Simulation summary

Compound, Symmetry, System, Theory, Remark, "ΔE_B(Ge 2p) relative to the perfect crystal (initial state, mean of 3 atoms 3.0 Å from the defect centre) [eV]", "ΔE_B(Ge 2p) relative to the perfect crystal (initial state, mean of 3 atoms 3.1 Å from the defect centre) [eV]", "ΔE_B(Ge 2p) relative to the perfect crystal (initial state, mean of 7 atoms 4.2 Å from the defect centre) [eV]", "ΔE_B(Ge 2p) relative to the perfect crystal (initial state, mean of 3 atoms 5.0 Å from the defect centre) [eV]", "ΔE_B(Ge 2p) relative to the perfect crystal (initial state, mean of 3 atoms 5.1 Å from the defect centre) [eV]"
diamond-cubic germanium, Fd-3m, "As-Si pair (As_Ge–Si_Ge), at the measured lattice, charge +1", DFT (r2SCAN), such values missed their lab check; one k-point can split like atoms by about 0.3 eV, 0.20, 0.61, 0.20, 0.18, 0.25